hexagonal Ti3RbTe5 in P6/mmm / r²SCAN+rVV10 / γ (most stable face and termination): 0.17 J/m²